Calculated properties

oxygen vacancy near the a-ZrO2/a-SiO2 interface, mixed Si/Zr coordination (1 Si, 2 Zr), 0.3 Å inside a-SiO2 from interface 2 by HSE (remark: one site in one model; one charge is only metastable; includes a wider rearrangement of the stack; this method missed its lab check; includes rebonding) -> vertical level above valence band of amorphous ZrO2 (charge +1 to +2) 0.83 eV, relaxation energy after the vertical transition (charge +1 to +2) 4.44 eV, mass-weighted displacement ΔQ between the charge states (+2/+1) 13.3 amu^½ Å